First-principles data

| crystal | symmetry | functional | shortest center-to-vertex distance in the Tl coordination polyhedron [Å] | longest Tl bond length in the first coordination shell [Å] |
|---|---|---|---|---|
| SnTl2F2Cl4 | C2/m, #12 | r2SCAN+rVV10 | 2.917 | 2.917 |